DFT results

HSEsol gives MgHg2Se3 in Imm2 a calculated min. direct gap of 0.860 eV.